When a niobium dopant on a cadmium site in cadmium(II) telluride (net spin 1 μB at charge +2 and 2 μB at charge +1) is calculated with hybrid DFT (HSE06) (remark: such values missed their lab check), the emission width at 0 K (electron capture at charge +2) is 0.15 eV.

When an iron dopant on an aluminum site in rhombohedral lanthanum aluminium oxide (net spin 3 μB at charge +2 and 2 μB at charge +1) is calculated with hybrid DFT (HSE06) (remark: the spin is unsure; such values missed their lab check), the emission width at 0 K (electron capture at charge +2) is 0.47 eV.

When a boron dopant on a silicon site complexed with a carbon dopant on a silicon site in β-trisilicon tetranitride (net spin 1 μB at charge 0 and 0 μB at charge -1, in a metastable form at charge 0) is calculated with HISS (remark: the pair isn't bound at some charges; such values missed their lab check), the emission width at 0 K (electron capture at charge 0) is 0.71 eV.

When Au on In's site in bixbyite In2O3 in Ia-3 (on the In site with 6 O neighbours at a mean 2.18 Å, net spin 1 μB at charge +1 and 0 μB at charge 0, in a metastable form at charge 0) is calculated with DD-r2SCAN (remark: one charge is never the lowest (negative U); the host also self-traps holes; such values missed their lab check), the emission width at 0 K (hole capture at charge 0) is 0.45 eV.